* Zn2CaSr3, (110) surface slab, about 8 Å thick, with yttrium in place of the outermost calcium: PBEsol density of states within about 0.2 eV of the Fermi level 0.996 states/eV per atom